tungsten(VI) sulfide (Pm-3m), +4.5% equibiaxial strain in (001), other strain components zero by optB88-vdW (remark: doubtful) → lowest ω<sub>opt</sub>(Γ) (< 0 if imaginary) -155.3 cm-1
ZnAlPS (R3m) by PET-OMAD-S (machine-learned potential) → lowest ω<sub>opt</sub>(Γ) (< 0 if imaginary) 85.70 cm-1
CdHgZn<sub>2</sub>S<sub>4</sub> (Cm) by Stillinger-Weber (force field) → lowest ω<sub>opt</sub>(Γ) (< 0 if imaginary) 74.65 cm-1
CaGaGeH (P3m1), ε<sub>biax</sub> = +1% in the (0001) plane by LDA → lowest ω<sub>opt</sub>(Γ) (< 0 if imaginary) 150.5 cm-1
YPtBi (F-43m), -1% uniaxial strain along [111] by optB88-vdW → lowest ω<sub>opt</sub>(Γ) (< 0 if imaginary) 114.5 cm-1
MgSnCSe (R3m), -0.8% uniaxial strain along [11-20] by MACE-MPA-0 (machine-learned potential) → lowest ω<sub>opt</sub>(Γ) (< 0 if imaginary) 89.87 cm-1
ordered Hg<sub>0.5</sub>Zn<sub>0.5</sub>Te (R3m), +3.6% equibiaxial strain in (11-20), other strain components zero by Stillinger-Weber (force field) → lowest ω<sub>opt</sub>(Γ) (< 0 if imaginary) 49.08 cm-1
ordered GaTe<sub>0.5</sub>Se<sub>0.5</sub>, isolated sheet, uniaxial strain ε<sub>xx</sub> = -1%, x ∥ shortest lattice vector by PBE → lowest ω<sub>opt</sub>(Γ) (< 0 if imaginary) 47.54 cm-1